* In3GaSb4 in Pm-3m, no. 221: r²SCAN (remark: doubtful: the cell and its end members may not have kept one structure) excess enthalpy over a mechanical mixture of Fm-3m InSb and Fm-3m GaSb 22.36 meV/atom